First-principles data

* Bi2La4O9 (P1), Pb_Bi center, 1a site (0.62, 0.08, 0.32), most favorable growth conditions for the defect: r²SCAN with HSE06 band edges (remark: further charges may be stable) formation energy with the Fermi level at midgap -0.22 eV
* tetragonal scheelite BiVO4 (I41/a), Mo on V's site, in the growth that favours it most: r²SCAN with HSE06 band edges (remark: further charges may be stable) formation energy with the Fermi level at midgap -0.75 eV
* ordered LiTa0.25Nb0.75O3 (R3), Li_Nb center, 3a site (0, 0, 0.11), most favorable growth conditions for the defect: r²SCAN with HSE06 band edges (remark: further charges may be stable) formation energy with the Fermi level at midgap 3.42 eV
* Bi2Ge3O9 (P63/m), Sb_Ge center, in the growth limit that most favours this defect: r²SCAN with HSE06 band edges formation energy with the Fermi level at midgap 1.37 eV
* Hg(NO3)(OH) (P21/c), Ag on Hg's site, in equilibrium with the phases into which the crystal would decompose: r²SCAN+rVV10 with HSE06 band edges formation energy with the Fermi level at midgap 0.59 eV
* SbOF3 (P-1), Si_Sb center, Wyckoff position 2i (0.03, 0.03, 0.21), chemical potentials set by the decomposition products: r²SCAN+rVV10 with HSE06 band edges (remark: further charges may be stable) formation energy with the Fermi level at midgap 1.74 eV
* HfCs2F6 (P-3m1), Nb_Hf center, in the growth limit that most favours this defect: r²SCAN with HSE06 band edges formation energy with the Fermi level at midgap -1.05 eV
* MgZrN2 (I41/amd), Nb on Zr's site, in the growth that favours it most: r²SCAN with HSE06 band edges formation energy with the Fermi level at midgap -0.58 eV
* WSrBa2O6 (C2/m), Nb_W center, in the growth limit that most favours this defect: r²SCAN with HSE06 band edges (remark: further charges may be stable) formation energy with the Fermi level at midgap -0.09 eV
* ScBaRbSi3O9 (P21/c), V_O center, Wyckoff site 4e at 0.1, 0.71, 0.0, growth conditions giving the lowest defect formation energy: r²SCAN with HSE06 band edges (remark: further charges may be stable) formation energy with the Fermi level at midgap 0.79 eV
* Al2La4O9 (P21/c), Co_Al center, Wyckoff site 4e at 0.15, 0.19, 0.62, growth conditions giving the lowest defect formation energy: r²SCAN with HSE06 band edges formation energy with the Fermi level at midgap 0.23 eV
* Zn5SeS4 (I-4m2), Mn on Zn's site, site 4e at 0 0 0.2, in the growth that favours it most: r²SCAN with HSE06 band edges (remark: further charges may be stable) formation energy with the Fermi level at midgap 0.17 eV
* WCa3O6 (R-3), Ca_W center, 3b position, fractional coordinates 0, 0, 0.5, optimal growth conditions for forming the defect: r²SCAN with HSE06 band edges (remark: further charges may be stable) formation energy with the Fermi level at midgap 5.44 eV
* Ba6Te3SeS2 (C2/m), S on Te's site, site 4g at 0 0.34 0, in the growth that favours it most: r²SCAN+rVV10 with HSE06 band edges formation energy with the Fermi level at midgap 0.15 eV
* orthorhombic BaSi2O5, Fe_Si center, in the growth limit that most favours this defect: r²SCAN with HSE06 band edges (remark: further charges may be stable) formation energy with the Fermi level at midgap 0.73 eV
* ordered Zr0.5Ti0.5O2 (P2/c), Cl_O center, 4g site at (0.24, 0.08, 0.59), under growth conditions most favorable to the defect: r²SCAN with HSE06 band edges (remark: further charges may be stable) formation energy with the Fermi level at midgap 0.97 eV